formula & space group & case & method & remark & result \\
\hline
ordered Ta$_{1.75}$Nb$_{0.25}$Au & I4mm & - & HISS & - & density of states N(E) averaged over approximately E$_F$ ± 0.4 eV 0.475 states/eV per atom \\
Fe3InSn2 & P6/mmm & at 8 GPa & PBEsol & - & density of states N(E) averaged over approximately E$_F$ ± 0.4 eV 0.583 states/eV per atom; largest on-site spin moment 1.754 μ_B \\
Mn$_3$NP & Cmcm & treated as non-magnetic & r²SCAN & - & density of states N(E) averaged over approximately E$_F$ ± 0.4 eV 1.249 states/eV per atom; E − E$_{FM}$ (FM-initialized reference) 635.9 meV per Mn atom \\
Fe$_{17}$La$_2$ & R-3m & - & HSE06 & - & density of states N(E) averaged over approximately E$_F$ ± 0.4 eV 0.430 states/eV per atom; spin polarization near E$_F$ -41.78 %; largest on-site spin moment 3.018 μ_B \\
Co$_6$Fe$_5$Mn & Cmmm & - & HSE06 & - & density of states N(E) averaged over approximately E$_F$ ± 0.4 eV 0.456 states/eV per atom; spin polarization near E$_F$ -59.11 %; largest on-site spin moment 3.653 μ_B \\
orthorhombic Cd2SnSTeSe & #63 & - & r²SCAN & - & density of states N(E) averaged over approximately E$_F$ ± 0.4 eV 0.186 states/eV per atom \\
CoTa & Pmma & - & WC & - & density of states N(E) averaged over approximately E$_F$ ± 0.4 eV 1.036 states/eV per atom \\
Al$_2$Cu$_2$Se$_6$Zn & P1 & - & r²SCAN & - & density of states N(E) averaged over approximately E$_F$ ± 0.4 eV 0.468 states/eV per atom \\
Nb2MoWPt2Al10 & Fmm2 & at 5 GPa & vdW-DF2 & - & density of states N(E) averaged over approximately E$_F$ ± 0.4 eV 0.469 states/eV per atom \\
AuBa$_6$Ni & P-31c & - & PBEsol & - & density of states N(E) averaged over approximately E$_F$ ± 0.4 eV 0.919 states/eV per atom \\
Ca$_6$O$_7$SV & F-43m & - & r²SCAN & doubtful: the average over energy may be far from the value at the Fermi level itself, and can even change the other way & density of states N(E) averaged over approximately E$_F$ ± 0.4 eV 0.275 states/eV per atom \\
Mg5Zn & Pmma & - & SCAN & - & density of states N(E) averaged over approximately E$_F$ ± 0.4 eV 0.350 states/eV per atom \\
CuInSbTe4 & Imma & - & HSE06 & - & density of states N(E) averaged over approximately E$_F$ ± 0.4 eV 0.379 states/eV per atom \\
MnSn$_4$ & Fmmm & - & PBEsol & - & density of states N(E) averaged over approximately E$_F$ ± 0.4 eV 0.589 states/eV per atom; largest on-site spin moment 2.491 μ_B \\
MnNi$_5$Pt$_6$ & Immm & - & r²SCAN & - & density of states N(E) averaged over approximately E$_F$ ± 0.4 eV 0.952 states/eV per atom; spin polarization near E$_F$ -51.58 %; largest on-site spin moment 3.941 μ_B \\
Co$_4$Si & I4/m & treated as non-magnetic & MVS & - & density of states N(E) averaged over approximately E$_F$ ± 0.4 eV 1.605 states/eV per atom \\
Co$_5$NiTe$_8$ & F-43m & - & PBEsol & - & density of states N(E) averaged over approximately E$_F$ ± 0.4 eV 0.605 states/eV per atom \\
ordered ZrS$_{0.5}$Se$_{1.25}$Te$_{0.25}$ & P3m1 & under biaxial strain of +1.5% in the (0001) plane & sX-LDA & doubtful & density of states N(E) averaged over approximately E$_F$ ± 0.4 eV 0.180 states/eV per atom \\
Ba$_2$Ir$_3$O$_8$ & C2/m & under biaxial strain of -1.2% in the (001) plane & EV93 & doubtful: the average over energy may be far from the value at the Fermi level itself, and can even change the other way & density of states N(E) averaged over approximately E$_F$ ± 0.4 eV 0.474 states/eV per atom \\
ZrTiIr4Cu2 & P4/mmm & -1% biaxial strain in the (100) plane & r²SCAN & - & density of states N(E) averaged over approximately E$_F$ ± 0.4 eV 0.716 states/eV per atom; E(ε) − E(0) 3.299 meV/atom; mean in-plane stress (negative in compression) -3.533 GPa \\
Ag$_3$Ni$_5$Sn$_4$Zr$_4$ & P-43m & - & LDA (VWN) & - & density of states N(E) averaged over approximately E$_F$ ± 0.4 eV 0.386 states/eV per atom \\
ordered Mg$_{0.5}$Zn$_{0.5}$LaIn & Cmcm & - & r²SCAN+SOC & - & density of states N(E) averaged over approximately E$_F$ ± 0.4 eV 0.852 states/eV per atom; energy relative to the ordered Immm structure 12.02 meV/atom \\
BrCl$_3$CrO & P1 & constrained to the MoOBrCl$_3$ lattice & r²SCAN+rVV10 & - & density of states N(E) averaged over approximately E$_F$ ± 0.4 eV 0.521 states/eV per atom; spin polarization near E$_F$ 51.64 %; largest on-site spin moment 0.987 μ_B \\
La4IrO7 & C2/m & at 8 GPa & vdW-DF-cx & - & density of states N(E) averaged over approximately E$_F$ ± 0.4 eV 0.240 states/eV per atom \\